Simulation summary

* Mn$_4$InC$_2$As (P$\bar{6}$m2): r2SCAN elastic constant (C11) 258 GPa, elastic constant (C12) 82.8 GPa, elastic constant (C13) 81.4 GPa, elastic constant (C33) 254 GPa, elastic constant (C44) 86.1 GPa
* Y3Zn4Si4 (Immm): r2SCAN reflectance (450 nm) 48 %, reflectance (550 nm) 50 %, reflectance (633 nm) 53 %, reflectance (650 nm) 54 %
* ZnMnTi2O6 (R3): r²SCAN+U distance to the next valence band of its spin 0.04 eV
* SrPdO3 (P63mc): r2SCAN mean Bader charge (Sr) 1.68 e, mean Bader charge (Pd) 1.37 e, mean Bader charge (O) -1.02 e